First-principles data

Within HSE06, FeAcSrO$_4$ [I4mm, tetragonal] is found to have a largest spin moment on one atom of 4.113 μB.
Within r²SCAN+D3(BJ)-ATM, a Sc dopant on a Ga site in rock-salt GaN [Fm$\bar{3}$m, cubic] (1 in 16) is found to have a substitution energy of -3.84 eV.
HgIn$_6$Te$_4$(110) surface [P$\bar{1}$, triclinic] (8.1 Å film) was studied in r²SCAN+SOC, where its calculated smallest direct gap equals 0.779 eV.
Within DSH, an Al dopant on an In site (site 1 of 2) in monoclinic VInO$_4$ [C2/m, monoclinic] (1 in 4) is found to have a calculated widest gap near the Fermi level of 6.048 eV and a calculated gap between filled and empty levels of 6.048 eV.